Simulation summary

| Crystal | Space group | Case | Theory | Remark | Result |
|---|---|---|---|---|---|
| Ta (tantalum) | Im-3m | interstitial Br atom (Br(i)), ground-state configuration, Br adjacent to 6 Ta, Br2 gas as the Br reservoir | RPBE on rescaled r2SCAN geometries | not checked against measurements | solution energy without ZPE correction 4.25 eV; heat of solution with the ZPE correction calculated in r2SCAN 4.29 eV |
| a Ga vacancy near the interface of SiO2 on the polar faces of Al0.25Ga0.75N | - | 5.8 Å into the Al0.25Ga0.75N from interface 1, the metal face, (0001), of Al0.25Ga0.75N against SiO2, at a site bonded to 4 N | TASK | one site in one model; a broken-symmetry spin state; the same calculation in HSE06 missed its lab check | Hubbard U of the defect level, U_eff, with q = 0 as the middle charge state 0.21 eV |
| am-Ga2O3 | - | Ga atom (bonded to 4 O; 3.20 Å from the defect) at an O vacancy (charge +2; the missing O was bonded to 3 Ga; nearest metals Ga at 1.9 Å, Ga at 2.2 Å, Ga at 2.9 Å, Ga at 3.0 Å and Ga at 3.2 Å) | LAK on r2SCAN geometries | such values missed their lab check; a learned potential made the glass; includes a lasting rearrangement of the glass | nuclear quadrupole coupling constant C_Q of ⁷¹Ga 20.7 MHz |
| monoclinic hafnium oxide | P21/c | Ca-S pair (Ca(Hf)–S(O)), charge 0, on the O site with 3 Hf at 2.04 to 2.14 Å, atom: S with 1 O at 1.70 Å, 3 Hf at 2.51 to 2.69 Å and 1 Ca at 2.67 Å, part of the defect | r2SCAN meta-GGA | - | QTAIM atomic charge of S in the ground state -0.13 e |